- InGaZnO₄ (amorphous), Zn atom (bonded to 4 O; 3.00 Å from the defect) at an O vacancy holding one H (charge +1; as H on metal; the missing O was bonded to 3 In; nearest metals In at 2.0 Å, In at 2.1 Å, In at 2.3 Å, Zn at 3.1 Å and In at 3.1 Å): LAK on r2SCAN geometries (remark: such values missed their lab check; a learned potential made the glass) C_Q(⁶⁷Zn) 27.9 MHz